Task: estimate the PBEsol result for Pt4Ge [#65].
Answer: density 17.85 g/cc and total density of states (TDOS) at EF 0.50 per eV per atom

Task: estimate the r2SCAN result for NbPbS2 [#194].
Answer: density 6.83 g/cc and total density of states (TDOS) at EF 0.26 per eV per atom

Q: What does r²SCAN+rVV10 give for NbAgS2 [#186]?
A: The density is 6.11 g/cc, the E_hull (compound itself excluded from the hull) is 20 meV/atom and the cohesive energy (E_coh) is 4.95 eV/atom.

Q: What does r2SCAN give for Be2TaN3 [P-3m1]?
A: The density is 7.23 g/cc, the E_hull (compound itself excluded from the hull) is 175 meV/atom and the cohesive energy (E_coh) is 6.05 eV/atom.